{"compound": "a-SiO2 functionalized with OH at 4.1 groups/nm²", "system": "adsorbed product of the step O-H* + O-TaCl4* → (O)2TaCl3* + HCl (earlier: TaCl5 binds at O-H and loses Cl as HCl), surface coverage 0.69 nm⁻²", "method": "r²SCAN on r²SCAN+rVV10 geometries", "remark": "one small patch, and a learned potential made the glass; the surface is metastable, as it has a lower form; the product may have lower forms", "E_vac(with adsorbate) − E_vac(without adsorbate) [eV]": 0.08}
{"compound": "hydroxylated α-Al2O3(0001) surface with 15.3 bridging OH groups per nm²", "system": "intact adsorbed ZrI4, surface coverage 0.73 nm⁻²", "method": "r²SCAN on r²SCAN+rVV10 geometries", "E_vac(with adsorbate) − E_vac(without adsorbate) [eV]": 2.07}